DFT results

low-density amorphous structure of InGaZnO4 at 4.75 grams per cubic centimetre, O atom (neighbours Ga at 1.81 Å (which has 4 O), Ga at 1.86 Å (4 O), In at 2.08 Å (5 O)), pristine structure from quench run 4
functional: LAK ΔSCF on r2SCAN geometries
remark: not checked against measurements; a learned potential made the glass
O 1s BE shift vs. mean O BE of the defect-free film: 0.51 eV